DFT results

CdSnSb2 (space group I-42d)
functional: HSE06+D3
magnetic moment per atom: 0.00 μB/atom

PtTe (space group #166)
functional: r²SCAN+rVV10
magnetic moment per atom: 0.00 μB/atom

HfB (space group #63)
functional: r²SCAN+rVV10
magnetic moment per atom: 0.00 μB/atom

La2ZnO4 (space group #64)
functional: hybrid DFT (HSE06)
magnetic moment per atom: 0.00 μB/atom

PbZnO3 (space group #148)
functional: r²SCAN+rVV10
magnetic moment per atom: 0.00 μB/atom

cubic Na2S
functional: DFT (r2SCAN)
magnetic moment per atom: 0.00 μB/atom

SrB2S4 (space group #14)
functional: r²SCAN+rVV10
magnetic moment per atom: 0.00 μB/atom

SrZn15Si8O32 (space group #1)
functional: r²SCANh
magnetic moment per atom: 0.00 μB/atom

Tb2SeF4 (space group #166)
functional: DFT (r2SCAN)
remark: 4f moments left out
magnetic moment per atom: 0.00 μB/atom

Sr6YIn(BO3)6 (space group #148)
functional: hybrid DFT (HSE06)
magnetic moment per atom: 0.00 μB/atom

Na5InS4 (space group #11)
functional: DFT (r2SCAN)
magnetic moment per atom: 0.00 μB/atom

ZnSnO2 (space group #12)
functional: DFT (r2SCAN)
magnetic moment per atom: 0.00 μB/atom

Nb2Pd3Se8 (space group #55)
functional: DFT (r2SCAN)
magnetic moment per atom: 0.00 μB/atom

YVO4 (space group #141)
functional: r²SCAN+rVV10
magnetic moment per atom: 0.00 μB/atom

orthorhombic YFeO3 (space group #62)
functional: DFT (r2SCAN)
magnetic moment per atom: 0.00 μB/atom

BaMgF4 (space group Cmcm)
functional: r²SCAN+rVV10
magnetic moment per atom: 0.00 μB/atom